We ran DD-r2SCAN on a defect pair of an Y substitutional on La and an Y substitutional on La in hexagonal La$_{2}$O$_{3}$ in P-3m1 (in its lowest form at each charge) (remark: the supercell may bias an open shell's anisotropy; not checked against measurements) and found that its strain derivative of the defect formation energy, dE_f/dε, for biaxial tension in the (001) plane, q = +1, E$_{F}$ at the VBM is 109 meV/%, its rate of change of the formation energy with uniaxial-stress tensile strain along [100], q = +1, Fermi energy at the valence band edge, lowest value over orientations is 10 meV/% and its maximum strain derivative of the defect formation energy over orientations, uniaxial tension along [100], charge state +1, Fermi level at the VBM is 27 meV/%.
We ran CCSD(T)//ωB97X-D3(BJ) on the gas-phase dissociation AsMe2(OSiMe3) → AsMe2 + OSiMe3 (remark: not checked against measurements) and found that its bond strength (BDE, 0 K) is 3.87 eV.
We ran HSE06 on r2SCAN geometries on an O atom (bonded to 2 In and 2 Zn at 1.97 to 2.34 Å) in amorphous In-Zn oxide (In:Zn = 1:3) (defect-free, quenched sample 5) (remark: such values missed their lab check; a learned potential made the glass) and found that its ¹⁷O NMR quadrupolar coupling parameter C_Q is -2.13 MHz.
We ran HSE on a near-interface V_Ga at SiO$_{2}$/GaN(1-100) (6.2 Å into the GaN from interface 2, at a site bonded to 4 N) (remark: one site in one model) and found that its total spin magnetization in charge state -2 is 1 μ_B, its shortest N···N separation across the vacancy, charge state -2 is 3.42 Å and its max. Hirshfeld spin per atom (N, q = -2) is 0.74 μ_B.
We ran G0W0@ωB97X-D3(BJ)//ωB97X-D3(BJ) on gaseous PMe2(OiPr) (name: isopropoxydimethylphosphine) and found that its E$_{B}$ of occupied level 13 (numbered from the HOMO, degenerate levels grouped) is 18.2 eV and its E$_{B}$ of occupied level 14 (numbered from the HOMO, degenerate levels grouped) is 19.7 eV.
When a Zn atom (bonded to 5 O at 1.96 to 2.24 Å) in amorphous In-Ga-Zn oxide (In:Ga:Zn = 2:3:1) (defect-free, quenched sample 7) is calculated with HSE06 on r2SCAN geometries (remark: such values missed their lab check; a learned potential made the glass), the ⁶⁷Zn NMR quadrupolar coupling parameter C_Q is 31.2 MHz.
When diffusion of Au along the Ir(111)–α-quartz SiO$_{2}$(0001) coincidence boundary, SiO$_{2}$ being O-terminated (matched at 13:4 surface cells, rotated by 13.9°, SiO2 strained by -0.4% and -0.4%) is calculated with GGA-PBEsol (remark: the same calculation in r2SCAN missed its lab check; an idealized interface), the activation energy for migration of the Au–vacancy pair on Ir sites along [-101] is 3.19 eV and the activation energy for migration of the Au–vacancy pair on Ir sites along [1-21] is 3.19 eV.
When an O atom (neighbours Ga at 1.90 Å (which has 4 O), Ga at 1.93 Å (4 O), Ga at 2.21 Å (5 O), In at 2.22 Å (6 O)) in amorphous InGaZnO_x (In/Ga/Zn molar ratio 3/2/1) (defect-free, quenched sample 4) is calculated with LAK ΔSCF on r2SCAN geometries (remark: not checked against measurements; a learned potential made the glass), the core-electron binding energy shift ΔCEBE of O 1s from the O mean in the defect-free film is 0.67 eV.
When the band of the O-H stretch of hydrogen-bonded OH bonded to two Hf (one mode per cell) at the reacting site before the step OH* + MeSO3H → O3SMe* + H2O on hydroxylated monoclinic HfO2(-111), with 2.3 terminal OH and 2.3 bridging OH per nm² (1.3 nm² cell) is calculated with rev-vdW-DF2 (remark: such values missed their lab check in r2SCAN+rVV10), the harmonic vibrational frequency is 2949 cm-1.
When Sc-substituted polar orthorhombic Hf$_{0.5}$Zr$_{0.5}$O$_{2}$ with Sc on 12.5% of cation sites and 3.12% of the O sites vacant to compensate it ((111) film at +2% biaxial strain, one quasi-random Hf14Zr14Sc4O62 cell, uniform polarization reversal with the polar and spacer layers swapping roles) is calculated with r2SCAN+rVV10 (remark: the polar phase is strongly distorted), the mean distance moved by the anions relative to the cations is 0.390 Å and the effective charge of an anion over its travel is -1.95 e.
We ran HSE06-D3(BJ)//r2SCAN+rVV10 on the ligand transfer F* + SiHCl(CH3)2 → Cl* + SiHF(CH3)2, which hands Cl to a top Pb atom (originally bonded to 7 F) on β-PbF2(111) (1.35 nm² cell) (remark: r2SCAN+rVV10 missed its lab check on barriers) and found that its activation barrier relative to the adsorbed state is 0.40 eV and its E$_{TS}$ relative to the separated reactants is -0.14 eV.
When an O atom (bonded to 1 Ga and 3 Zn; 2.73 Å from the defect) at an O vacancy holding two H (charge 0; as two H on metals; the missing O was bonded to 1 Ga and 3 Zn; nearest metals Zn at 2.0 Å, Ga at 2.2 Å, Zn at 2.3 Å, Zn at 2.3 Å and Ga at 3.3 Å) in amorphous gallium-zinc oxide (1:2 Ga:Zn) is calculated with LAK on r2SCAN geometries (remark: such values missed their lab check; a learned potential made the glass), the ¹⁷O NMR quadrupolar coupling parameter C_Q is 2.34 MHz.